First-principles data

[HISS] Ta2NbWC3 [No. 160]: electronic density of states near the Fermi level (within about 0.4 eV) = 0.288 states/eV per atom
[HSE06 hybrid DFT] TaNb5Ir2 [No. 115], neutral niobium-on-iridium antisite defect (Nb(Ir)), 32-atom cell: electronic density of states near the Fermi level (within about 0.4 eV) = 0.490 states/eV per atom
[r²SCAN+SOC] Sc2Rh6B [No. 225], neutral boron interstitial (B(i)), 36-atom cell: electronic density of states near the Fermi level (within about 0.4 eV) = 0.648 states/eV per atom
[DFT (PBEsol)] SrPtGa6 [P4/mmm], neutral H interstitial, 32-atom cell: electronic density of states near the Fermi level (within about 0.4 eV) = 0.283 states/eV per atom
[r2SCAN meta-GGA] Sr3MgAl8 [No. 160], neutral strontium-on-magnesium antisite defect (Sr(Mg)), 48-atom cell: electronic density of states near the Fermi level (within about 0.4 eV) = 0.494 states/eV per atom
[HSE06 hybrid DFT] MnAl [No. 221], substitutional niobium impurity at the aluminum site (Nb(Al)), 1 in 16: electronic density of states near the Fermi level (within about 0.4 eV) = 0.294 states/eV per atom, spin polarization near E_F = -43.11 %, maximum site-projected spin moment = 3.956 Bohr magnetons
[r2SCAN meta-GGA] Na2NiH4 [No. 139], substitutional zinc impurity at the nickel site (Zn(Ni)), 1 in 9: electronic density of states near the Fermi level (within about 0.4 eV) = 0.145 states/eV per atom
[r2SCAN meta-GGA] Mo12Rh3Pb [No. 202]: electronic density of states near the Fermi level (within about 0.4 eV) = 0.905 states/eV per atom, energy relative to the composition-weighted average of Mo3Rh and Mo3Pb in their Pm-3n forms = 1.505 meV atom⁻¹
[DFT (PBEsol)] V6Zn2N [No. 123]: electronic density of states near the Fermi level (within about 0.4 eV) = 0.875 states/eV per atom
[HSE06 hybrid DFT] TiRhAl5 [No. 123]: electronic density of states near the Fermi level (within about 0.4 eV) = 0.286 states/eV per atom
[r2SCAN meta-GGA] HfNb3Ag4Ge8 [No. 107]: electronic density of states near the Fermi level (within about 0.4 eV) = 0.283 states/eV per atom, energy relative to the composition-weighted average of HfAgGe2 and NbAgGe2 in their P4/nmm forms = -1.805 meV atom⁻¹
[HSE06 hybrid DFT] Rb2PdF5 [No. 123], substitutional bromine impurity at the fluorine site (Br(F)) (6-fold site), 1 in 20: electronic density of states near the Fermi level (within about 0.4 eV) = 0.025 states/eV per atom